DFT results

| formula | symmetry | system | method | remark | electronic DOS in a window of about ±0.4 eV centered on the Fermi energy [states/eV per atom] |
|---|---|---|---|---|---|
| Y₂Mg | R32 | La replacing Y (La(Y)) (next to 4 Mg and 8 Y), substitution level 1/16 | PBEsol | - | 1.280 |
| WTaSSe₃ | P3m1 | - | PBE | doubtful | 0.376 |
| ordered Hf₀.₇₅Ti₀.₂₅N | Pm3̄m | O replacing N (O(N)) (next to 4 Hf and 2 Ti), substitution level 1/16 | LAK | - | 0.354 |
| Ba₃N | P6₃/mcm | Hf replacing Ba (Hf(Ba)), substitution level 1/18 | vdW-DF-C09 | - | 0.730 |
| ScRu2 | P63/mmc | Ti substituting for Sc, 25% Ti | SCAN | doubtful: the average over energy may be far from the value at the Fermi level itself, and can even change the other way | 0.988 |
| VNbN₂ | P6̄ | - | PBE | - | 0.255 |
| Hf3TaTi4Si8 | Pm | - | RPBE | - | 0.392 |
| ZrNi2 | Fd-3m | Sc substituting for Zr, 25% Sc | SCAN | - | 0.788 |